First-principles data

rev-vdW-DF2//r²SCAN+rVV10 run on AgCl (100) surface, reaction Ag* + NH3(g) → Ag(NH3)* at a top Ag atom (originally bonded to 4 Cl), 1.81 nm² cell (remark: not checked against measurements; the whole slab distorted, so it may not be the real surface) finished: ΔE_uptake of the ligand = -0.72 eV
HSE06 run on alpha-aluminum oxide, Sb on the Al site, in its lowest form at each charge (remark: not checked against measurements) finished: trap level Et − Ev (0/-) = 6.82 eV, ∂(ε(0/-1) − E_VBM)/∂P = 25 meV/GPa, pressure coefficient of the energy separation from the (0/-1) level up to the CBM = 27 meV/GPa